Simulation summary

According to r²SCAN+rVV10, the Ru monomer on Cu(111) with a quarter of the first-layer atoms replaced by Ir (remark: not checked against measurements; the added element's arrangement is assumed) has an activation energy for adatom hopping along the easiest direction of 0.623 eV and an energy barrier for the exchange mechanism with a surface atom of 1.156 eV. At the r²SCAN+rVV10 level, an isolated Ru adatom on one W layer pseudomorphic with Ta(110) (remark: not checked against measurements; the added element's arrangement is assumed) shows an activation energy for adatom hopping along the easiest direction of 0.839 eV. According to RPBE, the Cu monomer on Ru(0001) with a quarter of the first-layer atoms replaced by W (remark: not checked against measurements; the added element's arrangement is assumed) has an activation energy for adatom hopping along the easiest direction of 0.128 eV. According to PBEsol, a single Ru atom adsorbed on Ir(111) (remark: the same calculation in r2SCAN+rVV10 missed its lab check on barriers; functionals disagree on its spin) has an activation energy for adatom hopping along the easiest direction of 0.354 eV. According to RPBE, a single Pd adatom on a pseudomorphic Pd monolayer on Mo(110) (remark: not checked against measurements; the added element's arrangement is assumed) has an activation energy for adatom hopping along the easiest direction of 0.264 eV.